Simulation summary

With LAK on r2SCAN geometries, we obtain for a Ga atom (bonded to 4 O; 2.73 Å from the defect) at interstitial H (charge -1; as H on metal; nearest metals Zn at 1.7 Å, In at 2.0 Å, Zn at 2.1 Å, Ga at 2.7 Å and Ga at 3.4 Å) in non-crystalline InGaZnO4 formed by cooling at 270 kelvin per picosecond (remark: such values missed their lab check; a learned potential made the glass; usually not the lowest form at this charge) a C_Q (e²qQ/h) of ⁷¹Ga of -20.4 MHz.